When an inhibitor layer of pyrrole (bound by pyrrole → C4H4N* + H*, opening a bond of the surface) on amorphous Si3N4, surface groups: 4.3 NH2/nm² + 4.3 NH/nm² (1.16 nm² supercell) is calculated with ωB97M-V//r2SCAN+rVV10 (remark: r2SCAN+rVV10 missed its lab check on layers' densities and losses; one patch of a glass that a learned potential made; sensitive to the site; the slab has a lower form; this layer may not form), the reaction energy per added molecule from 0 to 0.9 per nm² is -2.02 eV.